Computed values

Calculations on Rb2FeF4 (space group I4/mmm) with r²SCAN+U yield a mean atomic volume of 17.4 Å^3/atom.